{"formula": "4H-carborundum", "case": "complex of a carbon monovacancy and a phosphorus-on-silicon substitution (VC–PSi), 4H polytype, charge 0, spin 1/2, on the quasi-cubic site of C and the quasi-cubic site of Si, about Cs symmetry, nucleus: C with 4 Si at 1.87 to 1.89 Å, 1.89 Å from the atom with the most spin, mean of 2 alike", "xc": "PBEsol on HSE06 geometries", "isotropic ¹³C hyperfine coupling constant [MHz]": 16.6, "axial component b of the carbon-13 hyperfine tensor (A∥ = a + 2b) [MHz]": 3.53, "Voronoi atomic spin population ρ [electrons]": 0.039}
{"formula": "bare Cu(111)", "case": "reaction Hf(OtBu)4 → C16H35HfO4* + H* (by C-H scission; Hf(OtBu)4 = tetrakis(tert-butoxo)hafnium) at a full inhibitor layer of aniline (bound by aniline → C6H6N* + ½ H2; 5.4 per nm²), less one molecule per cell,, 1.48 nm² cell, gas at 10 Pa", "xc": "transition-state theory on optB88-vdW//r2SCAN+rVV10", "remark": "not checked against measurements; assumes that the H is carried off; with estimated vibrations", "log10 of the site-normalised net rate (s⁻¹) at 150 °C, parallel reactions not considered": -29.2, "log10 of the site-normalised net rate (s⁻¹) at 250 °C, parallel reactions not considered": -24.7, "log10 of the site-normalised net rate (s⁻¹) at 350 °C, parallel reactions not considered": -21.5}
{"formula": "EtOH adsorbed on bare C54-TiSi2(001)", "case": "coverage 0.64 per nm², intact", "xc": "r2SCAN+rVV10", "remark": "the thin slab distorts; the surface is metastable, as it has a lower form", "distortion energy of the surface on adsorption [eV]": 0.06, "energy cost of distorting the adsorbate from its free geometry to its adsorbed geometry [eV]": 0.04, "adsorbate-slab interaction energy, excluding deformation energies [eV]": -1.34, "nonlocal dispersion contribution to the adsorption energy [eV]": -0.24}
{"formula": "an isolated pair of neutral Zn and Nb atoms", "case": "lowest electronic state found", "xc": "scalar-relativistic r2SCAN", "energy of the second-lowest electron configuration found relative to the lowest at r = 0.8 Å [eV]": 0.17, "energy of the second-lowest electron configuration found relative to the lowest at r = 0.9 Å [eV]": 0.12, "energy of the second-lowest electron configuration found relative to the lowest at r = 1 Å [eV]": 0.08, "energy of the second-lowest electron configuration found relative to the lowest at r = 1.1 Å [eV]": 0.21, "energy of the second-lowest electron configuration found relative to the lowest at r = 1.2 Å [eV]": 0.20, "energy of the second-lowest electron configuration found relative to the lowest at r = 1.3 Å [eV]": 0.11}
{"formula": "diamond cubic Si", "sg": "Fd-3m", "case": "interstitial Ag, in its lowest form at each charge", "xc": "DFT-r2SCAN", "V_rel (q = +1, E_F = VBM) [Å3]": 14.2, "V_rel (q = +1, E_F = CBM) [Å3]": 11.4, "linear strain dependence of the formation energy under in-plane biaxial tension on (001), defect charge +1, Fermi level pinned at the valence band edge [meV/%]": -109, "strain derivative of the defect formation energy under uniaxial tension along [110], charge state +1, Fermi level at the VBM [meV/%]": -51}
{"formula": "reaction Ru(dmbd)* + O* → Ru(CH3C(CH2)C(CH2)CH2)* + OH* on Ru(10-15)", "case": "dmbd: 2,3-dimethylbutadiene", "xc": "harmonic transition-state theory on r2SCAN+rVV10//rev-vdW-DF2", "remark": "the same calculation in rev-vdW-DF2 missed its lab check on barriers", "log10(k_f/s⁻¹) at 200 °C, per site at unit coverages": -2.2, "log10(k_f/s⁻¹) at 300 °C, per site at unit coverages": 0.4, "log10(k_f/s⁻¹) at 400 °C, per site at unit coverages": 2.2, "log10 of the backward rate constant in site⁻¹ s⁻¹ at 300 °C and unit coverages": -1.3}
{"formula": "the aqueous conversion of [CdF3(H2O)2]⁻ (distorted trigonal bipyramidal, singlet) to [CdF3(H2O)4]⁻ (pentagonal bipyramidal, singlet)", "case": "balanced by liquid water", "xc": "PBE0-D3(BJ)/SMD//B3LYP-D4 with no outer waters", "remark": "not checked against measurements", "standard Gibbs free energy change at 25 °C [kJ mol⁻¹]": 16.1}
{"formula": "alpha-aluminium oxide", "case": "tungsten in an interstitial position (W_i), charge +1, spin 1/2, about Ci symmetry, nucleus: O with 4 Al at 1.86 to 2.22 Å and 1 W at 2.13 Å, 2.13 Å from the atom with the most spin, mean of 2 alike", "xc": "DFT-HSE06", "oxygen-17 hyperfine interaction tensor eigenvalue closest to zero [MHz]": 3.31, "intermediate-magnitude principal value of the ¹⁷O hyperfine tensor [MHz]": 5.22, "¹⁷O A-tensor eigenvalue of largest magnitude [MHz]": -13.7, "A_iso^core(¹⁷O) [MHz]": 3.29}
{"formula": "a-InGaZnO (In:Ga:Zn = 3:1:1)", "case": "O atom (bonded to 4 In; 2.71 Å from the defect) at interstitial H (charge -1; as H on metal; nearest metals In at 1.9 Å, In at 2.0 Å, In at 2.7 Å, Zn at 2.9 Å and In at 3.2 Å)", "xc": "LAK on r2SCAN geometries", "remark": "such values missed their lab check; a learned potential made the glass; usually not the lowest form at this charge; includes a lasting rearrangement of the glass", "C_Q(¹⁷O) [MHz]": -2.10}
{"formula": "clean Co(0001) surface", "case": "reaction CoCp2 → Co(C5H5)* + C5H5* (CoCp2 = bis(cyclopentadienyl)cobalt), surface cell area 0.84 nm²", "xc": "r2SCAN+rVV10", "remark": "not checked against measurements", "reaction energy before product desorption, relative to the separated reactants [eV]": -2.99}
{"formula": "elementary step SiHI2* → SiI2* + H* on the Si-terminated (210) surface of TiSi (cell with b < c < a)", "xc": "r2SCAN+rVV10//rev-vdW-DF2", "remark": "the same calculation in rev-vdW-DF2 missed its lab check; a bond is so stretched that an adsorbate may be little more than its pieces; the barrier may be far too high, as the path may not begin at the reactant's lowest pose", "activation energy from the adsorbed reactant [eV]": 0.46}
{"formula": "gaseous CrO2H(OiPr)", "case": "name: hydrido(isopropoxo)dioxochromium", "xc": "B2GP-PLYP-D3(BJ)//ωB97X-D3(BJ)", "remark": "not checked against measurements; the double hybrid and the other functionals disagree", "vertical electron affinity EA_v [eV]": 0.83}
{"formula": "one Cl atom on free-standing monolayer h-BN with a single B vacancy", "case": "at the transition state for passing through", "xc": "r2SCAN+rVV10", "highest harmonic wavenumber of the guest with the sheet frozen [cm-1]": 438, "2nd highest harmonic vibrational frequency of the guest (sheet fixed) [cm-1]": 347, "harmonic wavenumber of the guest with the sheet held still (3rd highest mode, negative if imaginary) [cm-1]": -178}
{"formula": "the gas-phase reaction VO(OtBu)3 → VO(OtBu)2 + OtBu", "xc": "ωB97M-V//PBE0-D3(BJ)", "remark": "not checked against measurements; unsure, as CCSD(T) disagrees", "bond dissociation enthalpy, ΔH_298 [kJ mol⁻¹]": 349.3, "free energy change ΔG for the reaction at 298 K, 1 bar [kJ mol⁻¹]": 278, "free energy change ΔG for the reaction at 500 K, 1 bar [kJ mol⁻¹]": 227, "free energy change ΔG for the reaction at 700 K, 1 bar [kJ mol⁻¹]": 178}
{"formula": "AlCl3⁻ + CO channel of dissociative attachment to AlCl3(CO) in the gas phase", "xc": "B2GP-PLYP-D3(BJ)//ωB97X-D3(BJ)", "remark": "not checked against measurements", "0 K thermochemical limit for the reaction [eV]": -0.81}
{"formula": "polar orthorhombic (Pca21) HfO2 with Mg on 3.12% of the cation sites and compensating vacancies on 1.56% of the O sites", "case": "(001) film at +2% biaxial strain, one quasi-random Hf31MgO63 cell, single domain, axis 1 the long one and 3 along the polarization as counted from fluorite", "xc": "r2SCAN+rVV10", "clamped-ion piezoelectric constant e33 [C/m2]": 0.54, "e33 (internal-strain contribution) [C/m2]": -2.45, "clamped-ion elastic stiffness C33 [GPa]": 428}